Within r²SCAN, V_O in θ-aluminium oxide (C2/m) (at the O site with 3 Al neighbors (average distance 1.83 Å), spin moment 0 μB in the +2 charge state and 1 μB in the +1 charge state) (remark: one charge is never the lowest (negative U); one vibration describes it poorly; such values missed their lab check) is found to have a Huang–Rhys factor S for relaxation in charge state +2 from the geometry of charge state +1 of 58, a ħω_eff, charge state q = +2, along the +2/+1 configuration coordinate of 37 meV, a Huang–Rhys factor S for relaxation in charge state +1 from the geometry of charge state +2 of 52, a ħω_eff, charge state q = +1, along the +2/+1 configuration coordinate of 39 meV and a FWHM at 0 K of the luminescence from electron capture by a centre of charge +2 of 0.49 eV.

The O_N–Hᵢ pair in w-aluminium nitride (spin state with total moment 0 μB for defect charge +2 and 1 μB for defect charge +1, metastable form of the defect at charge +2) was studied in HSE (remark: one charge is never the lowest (negative U); the pair isn't bound at some charges; one vibration describes it poorly; such values missed their lab check), where its Huang–Rhys factor S for relaxation in charge state +2 from the geometry of charge state +1 equals 20, its ħω_eff, charge state q = +2, along the +2/+1 configuration coordinate equals 187 meV and its ħω_eff, charge state q = +1, along the +2/+1 configuration coordinate equals 71 meV.

Within HISS, Bᵢ in alpha-quartz silicon(IV) oxide (P3₂21) (spin state with total moment 1 μB for defect charge 0 and 0 μB for defect charge -1, metastable form of the defect at charge 0) (remark: one charge is never the lowest (negative U); one vibration describes it poorly; such values missed their lab check) is found to have a Huang–Rhys factor S for relaxation in charge state 0 from the geometry of charge state -1 of 41, a ħω_eff, charge state q = 0, along the 0/-1 configuration coordinate of 33 meV, a Huang–Rhys factor S for relaxation in charge state -1 from the geometry of charge state 0 of 44, a ħω_eff, charge state q = -1, along the 0/-1 configuration coordinate of 45 meV and a full width at half maximum of the emission band at 0 K for hole capture at charge -1 of 0.59 eV.

The Oᵢ–Oᵢ pair in InGaZnO₄ (indium gallium zinc oxide) (P2/m) (ordered cation arrangement, net magnetization 1 μB (q = +1), 0 μB (q = 0)) was studied in HSE (remark: one charge is never the lowest (negative U); the pair isn't bound at some charges; one vibration describes it poorly; from an extrapolated curve; such values missed their lab check), where its Huang–Rhys factor S for relaxation in charge state +1 from the geometry of charge state 0 equals 45.

The N_Ge–Sn_Ge pair in diamond-cubic germanium (Fd-3m) (total magnetic moment 1 μB for q = 0 and 0 μB for q = -1) was studied in HISS (remark: one vibration describes it poorly; such values missed their lab check), where its Huang–Rhys factor S for relaxation in charge state 0 from the geometry of charge state -1 equals 15, its ħω_eff, charge state q = 0, along the 0/-1 configuration coordinate equals 22 meV, its Huang–Rhys factor S for relaxation in charge state -1 from the geometry of charge state 0 equals 24 and its ħω_eff, charge state q = -1, along the 0/-1 configuration coordinate equals 17 meV.